Simulation summary

K2PbUO6 (Fm-3m), (111) surface; r2SCAN; surface energy: 1.05 J/m^2
h-YInO3(10-10) slab; r2SCAN; surface energy: 1.23 J/m^2
triclinic Ca6Ta7N14(001) slab (P-1, #2); r2SCAN; surface energy: 1.35 J/m^2
cubic LiCuSb(100) slab (F-43m, #216); PBEsol; surface energy: 1.01 J/m^2
cubic Ca3Be3Te2O12(110) slab (Ia-3d, #230); r2SCAN; surface energy: 1.83 J/m^2
cubic V3W(210) slab (Pm-3n, #223); r2SCAN; surface energy: 2.81 J/m^2
rhombohedral Y3O(10-10) slab (R-3c, #167); r2SCAN; surface energy: 1.02 J/m^2
cubic YMnCo4(100) slab (F-43m, #216); r2SCAN; surface energy: 2.01 J/m^2
C40 VSi2 (P6422), (21-31) surface; r2SCAN; surface energy: 2.22 J/m^2
rhombohedral Ra3PbO(01-12) slab (R-3, #148); r2SCAN; surface energy: 0.08 J/m^2
trigonal GaSeCl(11-22) slab (P3m1, #156); r2SCAN+rVV10; surface energy: 0.42 J/m^2
monoclinic Ca2(O2)F2(11-1) slab (C2/m, #12); r2SCAN+rVV10 (remark: may be polar); surface energy: 0.73 J/m^2
tetragonal CdIn2SnP4(001) slab (I-42m, #121); r2SCAN+rVV10 (remark: may be polar); surface energy: 0.97 J/m^2
hexagonal PF3(20-23) slab (P63mc, #186); r2SCAN+rVV10; surface energy: 0.13 J/m^2
cubic KBi2(311) slab (Fd-3m, #227); r2SCAN; surface energy: 0.23 J/m^2
monoclinic ordered PbSn0.5Ge0.5Te2(010) slab (Cm, #8); r2SCAN; surface energy: 0.30 J/m^2
tetragonal ScTaO4(101) slab (I-4m2, #119); r2SCAN; surface energy: 1.00 J/m^2
orthorhombic Cs2GeCl3F(111) slab (Pnma, #62); r2SCAN; surface energy: 0.14 J/m^2
trigonal ordered Ge0.5Si0.5B19As19(01-11) slab (P3, #143); r2SCAN (remark: may be polar); surface energy: 1.74 J/m^2
BaLaNb2O3N3 (Pc), (010) surface; r2SCAN; surface energy: 1.30 J/m^2
rhombohedral Tl2CaTe2(0001) slab (R-3m, #166); r2SCAN+rVV10; surface energy: 0.21 J/m^2
orthorhombic Hf2TaPt6(010) slab (Cmcm, #63); r2SCAN; surface energy: 1.71 J/m^2
tetragonal Li5AgIn4Al2Te12(103) slab (I-4, #82); r2SCAN; surface energy: 0.35 J/m^2
rhombohedral Ta3N(11-23) slab (R-3c, #167); r2SCAN; surface energy: 2.49 J/m^2
In4BiTe2 (I41/amd), (211) surface; r2SCAN+rVV10; surface energy: 0.36 J/m^2
cubic Ti4O3N(310) slab (Pm-3m, #221); r2SCAN (remark: perhaps lowered by a distortion); surface energy: 1.38 J/m^2
rhombohedral GeAs4(01-12) slab (R-3m, #166); r2SCAN+rVV10 (remark: perhaps lowered by a distortion); surface energy: 0.44 J/m^2
rhombohedral Co2AlRh3Se2S6(01-12) slab (R-3m, #166); r2SCAN+rVV10 (remark: may be polar); surface energy: 1.02 J/m^2
tetragonal Fe3Co3Rh2(104) slab (P4/mmm, #123); r2SCAN; surface energy: 2.32 J/m^2
rhombohedral RbTlNb2Mo2O12(11-20) slab (R3m, #160), alternative termination; r2SCAN (remark: may be polar); surface energy: 1.98 J/m^2
orthorhombic ordered Sn0.75Ge0.25O2(111) slab (Cmmm, #65); r2SCAN; surface energy: 1.54 J/m^2
hexagonal CdIn(10-10) slab (P63/mmc, #194); r2SCAN+rVV10; surface energy: 0.58 J/m^2